clean Ir(111), surface Ir atom (bonded to H and 9 Ir; 0.1 Å above the adsorbate-free surface's top heavy atom) beside reacted HBr (split into Br (on Ir) and H (on Ir)), adsorption density 0.98 nm⁻² / r²SCAN on r²SCAN+rVV10 geometries (remark: other products may be lower) / ground-state Bader charge of Ir: -0.03 e / Bader atomic charge q(Ir) in the core-hole final state, hole charge counted: -0.22 e